- Co_Zr point defect in suspended monolayer 1T-ZrSe$_2$: rev-vdW-DF2 (remark: such values missed their lab check) (−1/−2) thermodynamic transition level above the valence band edge 1.35 eV, (−1/−2) thermodynamic transition level below the conduction band edge -0.89 eV, CTL (-1/-2) w.r.t. vacuum -4.41 eV
- shorted metal-ferroelectric-metal structure of Pca2_1 Hf$_{0.5}$Zr$_{0.5}$O$_2$(111) with Ru(0001) as top and bottom electrodes, 6 cation planes thick, ordered alloy, hcp Ru strained to fit the film, abrupt single-domain model, polarization counted from cubic fluorite, with Mg in place of all the outermost cations and 1 O removed for each outermost cation at its top interface, polarized away from the top interface: PBEsol on r2SCAN+rVV10 geometries (remark: the same calculation in HSE06 missed its lab check) electron barrier Φ$_e$ at the interface with negative bound polarization charge 2.55 eV, electron barrier height for polarization directed toward the interface 1.68 eV, φ$_{Bp}$ at the interface where P points from the electrode into the film 1.45 eV, Φ$_p$ (P pointing toward the interface) 2.31 eV